Simulation summary

SiH3SiHSiH3* → SiH3SiH* + SiH3* on Si-terminated IrSi(011) (b < a < c)
functional: optB88-vdW//rev-vdW-DF2
remark: not checked against measurements; an adsorbate has partly split
ΔE_rxn (species adsorbed separately): -0.69 eV

reaction H2* → 2 H* on Si-terminated CoSi2(111) precovered with 8.1 Cl per nm², supercell area of 1.12 nm²
functional: optB88-vdW//rev-vdW-DF2
remark: not checked against measurements; the surface itself rearranges
ΔE_rxn (species adsorbed separately): -0.15 eV

Si0.5Ge0.5(100)-(2×1), with one H on each dimer atom, etch step (*Ge)(*GeH)(*Si)SiH + F2(g) → (*Ge)(*Si)SiHF + *GeHF (F2 breaking the Si-Ge dimer bond), at a site where one Si atom starts bonded to H at 1.49, Si at 2.36, Ge at 2.40, Ge at 2.45 Å, 1.22 nm² cell
functional: HSE06-D3(BJ)//r2SCAN+rVV10
remark: not checked against measurements; one random arrangement of the alloy
reaction energy from the separated reactants to the product: -6.95 eV
E_rxn at the lowest-energy site found, separated reactants → product: -7.05 eV

bare Mo(110), reaction iPrOH → OiPr* + H* (by O-H scission; iPrOH = isopropanol), 1.12 nm² cell
functional: RPBE//r2SCAN+rVV10
remark: not checked against measurements
reaction energy with the products still adsorbed, referenced to the separated reactants: -1.40 eV

splitting of CCCCC* into CCC* and C2* on Al-terminated γ-TiAl(110)
functional: optB88-vdW//rev-vdW-DF2
remark: not checked against measurements
ΔE_rxn (species adsorbed separately): 0.06 eV

dissociation of adsorbed SiH3SiH2 into adsorbed SiH3 and SiH2 on Si-terminated C49 TiSi2(021) (lattice parameters a < c < b)
functional: rev-vdW-DF2
remark: not checked against measurements
ΔE_rxn (species adsorbed separately): -0.47 eV

H atom transfer from adsorbed SiH2Br2 to the Si-terminated TaSi2(10-12) surface, leaving SiHBr2*
functional: rev-vdW-DF2
remark: not checked against measurements
ΔE_rxn (species adsorbed separately): -0.36 eV

conversion of surface-bound Me-amd and N2H4 into surface-bound HMe-amd and NH2NH on copper (111), HMe-amd: N,N'-dimethylacetamidine, Me-amd: N,N'-dimethylacetamidinate
functional: optB88-vdW//rev-vdW-DF2
remark: not checked against measurements
ΔE_rxn (species adsorbed separately): 0.07 eV

CH3CH2CH2CH_ads → CH3CH2CH2C_ads + H_ads step on the Ru/Si-terminated surface of CsCl-type RuSi(110)
functional: optB88-vdW//rev-vdW-DF2
remark: not checked against measurements
ΔE_rxn (species adsorbed separately): -0.11 eV

reaction Ir(EtCp)* → Ir(cyclo[C(CHCH3)CHCHCHCH])* + H* on Ir(211)
functional: rev-vdW-DF2
remark: this method puts whole depositions too far uphill
ΔE_rxn (species adsorbed separately): -0.89 eV

glassy HfO2, reaction Hf-O + HBr → Hf-Br + H-O of one molecule with one Hf-O bond, attack at the Hf of one HfO6 unit, on a typical 2.21 Å bond whose leaving O is shared by 4 Hf at 92°, 97° and 121° to it
functional: r2SCAN+rVV10
remark: this method missed its lab check on reaction energies; a learned potential made the glass; other bonds change too; the search is unsure in glasses with a metal; the molecule falls apart with no barrier; includes a lasting rearrangement of the glass
reaction energy relative to the gas-phase molecule and the pristine glass (negative = exothermic): 1.47 eV

reaction Al(iPr-amd)Cl* → Al(iPr-amd)* + Cl* on Al/Ni-terminated NiAl(110), iPr-amd: N,N'-diisopropylacetamidinate
functional: optB88-vdW//rev-vdW-DF2
remark: this method puts whole depositions too far uphill
ΔE_rxn (species adsorbed separately): 0.47 eV

the reaction CHCHCHCC* → CCHCHCC* + H* on Ru(10-11)
functional: r2SCAN+rVV10//rev-vdW-DF2
remark: not checked against measurements
ΔE_rxn (species adsorbed separately): -0.30 eV

clean Si(001)-(2×1) with rebonded SB steps, reaction AsH2C(CH3)3(g) → AsHC(CH3)3* + H* (dissociative adsorption) at two neighbouring rebonded atoms at a step's foot (bare Si and bare Si), 4.73 nm² supercell
functional: RPBE//r2SCAN+rVV10
remark: not checked against measurements; a structure isn't fully relaxed; its electronic state is in doubt; the steps were kept buckled, though a level form with spins is lower in some methods
reaction energy relative to the separated reactants: -1.73 eV

bare TiN(100), reaction [C4H9O3P]H* + Hf(NMe2)4 → [C4H9O3P]Hf(NMe2)3* + HNMe2 (Hf(NMe2)4 = tetrakis(dimethylamido)hafnium) at a full inhibitor layer of butylphosphonic acid (bound by BuPO3H2 → PC4H10O3* + ½ H2; 5.6 per nm²), less one molecule per cell,, 1.78 nm² cell
functional: optB88-vdW//r2SCAN+rVV10
remark: not checked against measurements
reaction energy with the products still adsorbed, referenced to the separated reactants: 0.92 eV
ΔE, separated reactants → separated products: 0.45 eV

α-cristobalite SiO2(101) with 4.9 Q3 silanols (single Si-OH) per nm², reaction O-SiH(NMe2)2* + H2O → O-SiH(NMe2)(OH)* + HNMe2 (co-reactant's ligand exchange; following O-H* + SiH(NMe2)3 → O-SiH(NMe2)2* + HNMe2; the grafted Si is bonded to one O of the surface), 1.63 nm² supercell
functional: RPBE//r2SCAN+rVV10
remark: not checked against measurements; other bonds change too; the by-product is still bonded
E(adsorbed products) − E(separated reactants), before desorption: 0.46 eV
desorption energy of the gas-phase product: -1.15 eV